First-principles data

compound, space group, system, method, DOS near EF (about ±0.2 eV) [states/eV per atom]
SnC, Pnnm, "(001) surface plane, 5.3 Å film", GGA-PBEsol, 0.488